Computed values

Task: estimate the PBE result for Ba2ZrRuO6 [C2/m].
Answer: mean distance from Ba to its 8 nearest neighbours 2.753 Å

Task: estimate the PBE result for BaSrZr2O6 [Pmn21].
Answer: mean distance from Ba to its 8 nearest neighbours 2.885 Å